DFT results

According to MACE-MPA-0 (machine-learned potential), Zr₄TaC₅ (space group I4/mmm, tetragonal) has a volume of 13 Å³ per atom.
According to GFN1-xTB (tight binding), ordered Si₀.₅Ge₀.₂₅Sn₀.₂₅ (space group R3m, rhombohedral) has a volume of 25 Å³ per atom.
According to CHGNet 0.3.0 (machine-learned potential), V2GaN (space group P63/mmc) has a volume of 12 Å³ per atom.
According to PW91, W2CoAl5 (space group P4/mmm) (+1.5% uniaxial strain along [100]) has a volume of 15 Å³ per atom.
According to MACE-MPA-0 (machine-learned potential), B2CoNi (space group P4/mmm) has a volume of 8 Å³ per atom.
According to SevenNet-l3i5 (machine-learned potential), PtCoSi (space group F4̄3m, cubic) has a volume of 14 Å³ per atom.
At the rev-vdW-DF2 level, GeSb₄Te₄ (space group P3̄m1, trigonal) shows a volume of 31 Å³ per atom.
At the CHGNet 0.3.0 (machine-learned potential) level, Ba4AlFeNb2O12 (space group Amm2) shows a volume of 14 Å³ per atom.